Computed values

Within ωB97X-D3(BJ), the product complex of the gas-phase protonolysis Sb(N(CH3)2)3 + HCl → Sb(N(CH3)2)2Cl + HN(CH3)2 (singlet) is found to have a H-N distance (bond that the reaction forms) of 1.01 Å and a H-N Mayer bond order (bond that the reaction forms) of 0.96.